Computed values

IrTe6I3 in R-3c; r2SCAN+rVV10; n(Ir 5d) per atom summed over filled states 8.1; VBM-referenced center of mass of the occupied Ir 5d partial DOS -2.56 eV; n(Te 5s) per atom summed over filled states 1.9; VBM-referenced center of mass of the occupied Te 5s partial DOS -11.09 eV; n(Te 5p) per atom summed over filled states 3.9; VBM-referenced center of mass of the occupied Te 5p partial DOS -3.02 eV